Simulation summary

formula & functional & remark & distance to the nearest S atom (at its lowest site) [Å] & height above the clean surface's outermost atom (at its lowest site) [Å] & Bader charge (at its lowest site) [e] & magnitude of its Hirshfeld spin moment (at its lowest site) [μB] \\
\hline
adsorbed Ti monomer on ML 1T-ZrS$_2$ & r2SCAN+rVV10 & may depend on the cell and k-mesh & 2.33 & 0.90 & 1.36 & 1.45 \\
single Al adatom on monolayer WS$_2$ under 3% of biaxial tension & r2SCAN+rVV10 & may depend on the cell and k-mesh & 2.61 & 1.76 & 0.97 & 0.01 \\